| crystal | space group | case | theory | directionally averaged hole effective mass (harmonic mean) [m0] |
|---|---|---|---|---|
| ZnInGaSe3Te | P1 | +2.4% uniaxial strain along [100] | PBEsol+D3(BJ) | 0.289 |